{"compound": "H loss from Ta(NH2)Br2* to give Ta(NH)Br2* and H* on the N-terminated (10-11) facet of epsilon-TaN", "method": "rev-vdW-DF2", "remark": "this method puts whole depositions too far uphill", "ΔrE for separately adsorbed species [eV]": -1.45}
{"compound": "a free-standing (112) film of 8 cation layers cut from tetragonal (P42/nmc) Hf0.5Zr0.5O2", "system": "indexed on a 3.6 × 3.6 × 5.2 Å cell, Hf and Zr in alternate planes, with 3 × (O added as a peroxide) on each face per 37 Å² cell", "method": "r²SCAN+rVV10", "remark": "not checked against measurements; it may have no barrier to the lower form; only metastable; the k-mesh can miss a band edge", "electron affinity χ referenced to the bulk CBM on the side with the higher vacuum level [eV]": 4.04, "E_vac − E_CBM(bulk) at the face with the lower vacuum level [eV]": 3.80}
{"compound": "Mg3Co2Ga7", "space_group": "C2/c", "system": "r2SCAN structure, axes a < c < b", "method": "HSE06 + Boltzmann transport with a constant mean free path", "remark": "the same calculation in r2SCAN missed its lab check; so anisotropic that a polycrystal's value can lie far from the mean", "direction-averaged ordinary low-field Hall coefficient RH at 295 K (negative for electrons) [×10⁻¹⁰ m³/C]": 2.92}
{"compound": "Sc-substituted wurtzite GaN (41.7% cation-site substitution)", "system": "(0001) film at -3% biaxial strain, one quasi-random Ga28Sc20N48 cell", "method": "DFT (PBEsol)", "remark": "the same calculation in r2SCAN+rVV10 missed its lab check", "ion-clamped dielectric constant perpendicular to c": 6.26, "ε∞ (E ∥ c)": 6.47}
{"compound": "reaction ZnFCl⁺(g) → ZnCl⁺(g) + F(g)", "method": "ωB97M-V//ωB97X-D3(BJ)", "remark": "not checked against measurements", "dissociation energy at 0 K [eV]": 2.02}
{"compound": "clean (111) surface of platinum", "system": "C atom (in CO; bonded to O, and to 3 Pt of the surface) of the adsorbed product of the step Ru(dmbd)(CO)3 → Ru(dmbd)(CO)2* + CO* (dmbd = 2,3-dimethylbutadiene), coverage 0.94 per nm²", "method": "PBEsol ΔSCF on r²SCAN+rVV10 geometries", "remark": "not checked against measurements; the program warned about the relaxation's electronic state; the product may have lower forms", "chemical shift ΔEb of the C 1s photoelectron line, aligned to vacuum by adding the pre-adsorption work function and referred to C attached to O and Ru in gas-phase Ru(dmbd)(CO)3 [eV]": -1.26}
{"compound": "H_i point defect near the interface of a-HfO2 on a-InGaZn4O7", "system": "1.6 Å into the amorphous InGaZn4O7 from interface 2, bonded to 1 O at charge +1, bonded to 1 Hf + 2 Zn at charge -1", "method": "TASK", "remark": "one site in one model; shallow levels aren't counted", "thermodynamically stable charge state for all Fermi levels in the gap of amorphous InGaZn4O7 [e]": 1}
{"compound": "TaC(100)-supported Ir_6 cluster (bare support)", "system": "lowest form found, unreacted with the surface", "method": "DFT (PBEsol)", "remark": "the same calculation in r2SCAN+rVV10 missed its lab check; a larger cell may hold a lower, longer shape", "detachment energy of one atom to an isolated adatom [eV]": 0.93}
{"compound": "splitting of chemisorbed Co(CO) into a cobalt adatom and adsorbed CO on Co(0001)", "method": "harmonic transition-state theory on r²SCAN+rVV10//rev-vdW-DF2", "remark": "the same calculation in rev-vdW-DF2 missed its lab check on barriers", "200 °C forward rate constant, log10(k/s⁻¹)": 12.2, "300 °C forward rate constant, log10(k/s⁻¹)": 12.3, "400 °C forward rate constant, log10(k/s⁻¹)": 12.4, "base-10 logarithm of the per-site reverse rate constant in s⁻¹ at 300 °C and unit coverages": 11.3}
{"compound": "amorphous In-Ga oxide (In:Ga = 1:1)", "system": "In atom (neighbours O at 2.04, 2.11, 2.18, 2.28 and 2.39 Å; H at 1.95 Å; nearest metal Ga at 2.95 Å; 1.95 Å from the defect) at interstitial H (charge 0; as H on metal; nearest metals In at 1.9 Å, Ga at 2.3 Å, In at 2.5 Å, Ga at 2.9 Å and In at 3.1 Å)", "method": "r2SCAN meta-GGA", "remark": "a learned potential made the glass; the structure isn't a minimum in HSE06; this form is never the stable one in HSE06", "Ns↑ − Ns↓ in the atom's PAW sphere [electrons]": -0.012, "atomic p spin population (PAW sphere) [electrons]": 0.017, "local d spin magnetization in the PAW sphere [electrons]": 0.027}
{"compound": "gaseous WFCl4", "system": "name: tetrachlorofluorotungsten", "method": "r²SCAN-D4//ωB97X-D3(BJ)", "remark": "not checked against measurements", "vertical ionisation energy (VIE) [eV]": 8.59, "adiabatic ionization potential [eV]": 8.37, "EA_v [eV]": 2.64, "AEA [eV]": 2.93, "anion vertical electron detachment energy (VEDE) [eV]": 3.18}
{"compound": "(Mg, Nb)-codoped w-GaN with Mg on 8.33% and Nb on 4.17% of cation sites", "system": "stress-free, one quasi-random Ga42Mg4Nb2N48 cell, single domain", "method": "DFT-LDA", "remark": "not checked against measurements", "piezoelectric constant e33 [C/m2]": 0.98, "piezoelectric constant e31 [C/m2]": -0.46, "piezoelectric constant e15 [C/m2]": -0.31, "e31,f piezoelectric coefficient of a substrate-clamped film [C/m2]": -0.75}
{"compound": "the gas-phase dissociation Ga(allyl)Me2 → GaMe2 + allyl", "method": "ωB97M-V//ωB97X-D3(BJ)", "remark": "not checked against measurements", "bond dissociation energy at 0 K [eV]": 2.55}
{"compound": "TS of the Ga(C2H4)(C2H5)2 + H2 abstraction channel in the gas-phase reaction of H atoms with Ga(C2H5)3", "system": "doublet path", "method": "ωB97X-D3(BJ)", "C···H separation in the bond undergoing cleavage [angstrom]": 1.28, "Mayer bond order (MBO) of the C–H bond being broken": 0.59, "forming H–H bond length [angstrom]": 1.06, "Mayer bond-order index for the developing H-H bond": 0.35}
{"compound": "self-trapped holes (a peroxide at charge +2) in amorphous Ga-Zn oxide (Ga:Zn = 5:1)", "system": "on atoms within a few Å of an O site at the top of the valence band, originally bonded to Ga at 1.90 Å, Ga at 1.90 Å, Zn at 2.07 Å, Ga at 2.29 Å", "method": "HISS", "remark": "a learned potential made the glass; not checked against measurements, and a related check on crystals missed; one site in one model", "transition level ε(2+/0) measured down from the CBM [eV]": 2.84, "transition level ε(2+/0) measured from the VBM [eV]": 1.61}
{"compound": "clean Ge(100)-p(2×2) surface with buckled dimers", "system": "etch step F2(g) → 2 F (each on 1 Ge) (F2 breaking its F-F bond), 1.28 nm² cell", "method": "rev-vdW-DF2//r²SCAN+rVV10", "remark": "not checked against measurements", "energy change on forming the product from the separated reactants [eV]": -7.01}
{"compound": "amorphous In-Ga-Zn oxide (In:Ga:Zn = 1:1:2)", "system": "O atom (bonded to 2 In and 2 Zn; 2.94 Å from the defect) at interstitial H (charge -1; as a hydroxyl; nearest metals Zn at 2.3 Å, Zn at 2.5 Å, Zn at 2.6 Å, In at 2.9 Å and Zn at 2.9 Å)", "method": "HSE06 on r²SCAN geometries", "remark": "such values missed their lab check; a learned potential made the glass; it may ionize in a larger cell; metals trap two of the electrons, and in HSE06 such forms are almost never as stable as charge +1; includes a lasting rearrangement of the glass", "¹⁷O quadrupole coupling C_Q (eQV_zz/h) [MHz]": -2.57}
{"compound": "an isolated pair of neutral H and Lu atoms", "system": "lowest electronic state found, relative to the separate atoms", "method": "scalar-relativistic LDA", "remark": "not checked against measurements", "pair potential V(r) at r = 1.3 Å [eV]": -0.296, "pair potential V(r) at r = 1.4 Å [eV]": -1.562, "pair potential V(r) at r = 1.5 Å [eV]": -2.405}
{"compound": "F⁺ fragment ion production via e⁻ + WFCl → WCl + F⁺ + 2e⁻ in the gas phase", "method": "PBE0-D3(BJ)//ωB97X-D3(BJ)", "remark": "not checked against measurements; includes a large, rough spin-orbit shift; a ground state's spin is unsure", "thermochemical threshold at 0 K [eV]": 23.07}
{"compound": "the reactant complex of the gas-phase reaction MoOF4 + Si(NH2)4 → MoO(NHSi(NH2)3)F3 + HF", "system": "singlet; second reactant: a molecular model of an amino group; surface modeled: silicon nitride", "method": "PW6B95-D3(BJ)//ωB97X-D3(BJ)", "remark": "not checked against measurements", "enthalpy at 298 K with respect to the infinitely separated reactants [kJ mol⁻¹]": -97.8}
{"compound": "low-density amorphous structure of InGaZnO4 at 5.24 grams per cubic centimetre", "system": "O atom (bonded to 2 In and 1 Ga; 2.67 Å from the defect) at an O vacancy (charge +2; the missing O was bonded to 1 Ga and 3 Zn; nearest metals Zn at 1.8 Å, Ga at 2.0 Å, Zn at 2.8 Å, Zn at 2.8 Å and In at 3.5 Å)", "method": "LAK on r²SCAN geometries", "remark": "such values missed their lab check; a learned potential made the glass; includes a lasting rearrangement of the glass", "¹⁷O quadrupole coupling C_Q (eQV_zz/h) [MHz]": 5.00}
{"compound": "splitting of chemisorbed Ta(C2H5)I4 into adsorbed Ta(C2H4)I4 and a hydrogen adatom on Al-terminated Al3Ta(110)", "method": "harmonic transition-state theory on r²SCAN+rVV10//rev-vdW-DF2", "remark": "the same calculation in rev-vdW-DF2 missed its lab check on barriers", "200 °C forward rate constant, log10(k/s⁻¹)": -0.7, "300 °C forward rate constant, log10(k/s⁻¹)": 1.6, "400 °C forward rate constant, log10(k/s⁻¹)": 3.2}
{"compound": "MgO(100) (initially clean) + 11.4 HBr(ads) per nm²", "system": "1.41 nm² cell", "method": "r²SCAN+rVV10", "remark": "a rebuilt layer, which a real surface needn't reach", "vacuum level offset between the modified and unmodified surfaces (modified minus unmodified), referenced to the bulk-like region of the slab [eV]": 2.50}
{"compound": "W segregated at the Σ5 (210)[001] symmetric tilt grain boundary in fcc Ir", "system": "one solute atom per 0.83 nm²", "method": "r2SCAN meta-GGA", "remark": "this method missed its lab check", "solute binding energy at the most stable site relative to a substitutional site in bulk Ir, negative if bound [eV]": -0.11}
{"compound": "gaseous OtBu", "system": "name: tert-butoxyl radical", "method": "binary-encounter-Bethe (BEB) theory on Hartree-Fock orbitals with an ωB97M-V threshold", "remark": "not checked against measurements", "peak position of the electron-impact ionization cross section [eV]": 82}
{"compound": "gas-phase reaction LaCl → La + Cl", "method": "ωB97M(2)//PBE0-D3(BJ)", "remark": "not checked against measurements; a ground state's spin is unsure; spin-orbit coupling is treated only roughly", "BDE_298 [kJ mol⁻¹]": 494.9}
{"compound": "vacancy-compensated Mg-doped Pca2₁ HfO2, Mg on 3.12% of cation sites and vacancies on 1.56% of O sites", "system": "(001) film at +3% biaxial strain, one quasi-random Hf31MgO63 cell, single domain, axis 1 the long one and 3 along the polarization as counted from fluorite", "method": "DFT-LDA", "remark": "not checked against measurements", "C44 [GPa]": 82, "C55 [GPa]": 64, "C66 [GPa]": 100}
{"compound": "the gas-phase ion-pair formation e⁻ + IrCp(CO)(NCMe) → Ir(CO)(NCMe)⁺ + Cp⁻ + e⁻", "system": "NCMe: acetonitrile", "method": "ωB97M-V//ωB97X-D3(BJ)", "remark": "not checked against measurements", "thermochemical threshold at 0 K [eV]": 8.36}
{"compound": "SiH3 adlayer on Si-terminated Mo3Si(110)", "system": "1.35 nm² cell", "method": "rev-vdW-DF2", "remark": "at best metastable in rev-vdW-DF2", "Φ(θ = 8.9 nm⁻²) [eV]": 4.69, "layer-averaged Bader charge of the adsorbates at a surface density of 8.9 nm⁻² [e]": -0.11}
{"compound": "aqueous reaction Si(OH)2F-NHSiH3 + F⁻ (Si–N cleavage, SiN_x cluster model)", "system": "3 further explicit waters, etchant at 1 mol/L, associative path", "method": "ωB97M-V/SMD//B3LYP-D4", "remark": "this method missed its lab check; in ωB97M-V/SMD it lies below a neighboring minimum, so is no barrier from that side", "TS3 free energy referenced to the free reactants (H transfer, 25 °C) [kJ mol⁻¹]": 46.4, "TS4 Gibbs energy ΔG referenced to the separate reactants at 25 °C (Si–N bond rupture) [kJ mol⁻¹]": 29.2}
{"compound": "the reaction N2* → 2 N* on Rh(111) precovered with 9.9 O per nm²", "system": "1.01 nm² cell", "method": "optB88-vdW//rev-vdW-DF2", "remark": "the same calculation in rev-vdW-DF2 missed its lab check on clean surfaces' barriers; the layer rearranges into a higher form than its reference, and a lower one may exist; the barrier may be too high, as the path starts above the reactants' lowest state; the search may have missed a lower arrangement of the layer", "activation barrier for the back reaction starting from separately adsorbed products [eV]": 1.37}
{"compound": "gas-phase dissociative electron attachment e⁻ + Sn(OH)(Me-amd) → Sn(Me-amd)⁻ (rearranged) + OH", "system": "Me-amd: N,N'-dimethylacetamidinato", "method": "ωB97M-V//ωB97X-D3(BJ)", "remark": "not checked against measurements; a ground state's spin is unsure", "thermochemical threshold at 0 K [eV]": 3.88}